First-principles data

Q: What does DFT-PBEsol give for Ti$_{2}$Si in Immm, no. 71 (using the Ti$_{2}$Ga cell parameters)?
A: The average DOS within approximately ±0.2 eV of the Fermi level is 0.782 states/eV per atom, the average electron speed at the Fermi level is 3.178 10⁵ m/s, the direction-averaged ω$_{p}$ is 4.116 eV and the direction-averaged ρλ is 11.49 10⁻¹⁶ Ω m².